First-principles data

Q: What does LC-ωPBE-D3(BJ)/SMD//B3LYP-D4 give for Si–H bond cleavage in SiH3-H by OH⁻ in aqueous solution (3 further explicit waters, etchant at 1 mol/L, associative path) (remark: this method missed its lab check; the change with temperature is unreliable)?
A: The log10 of the Eyring rate constant per bond (s⁻¹) at 80 °C and 1 M etchant is 0.9.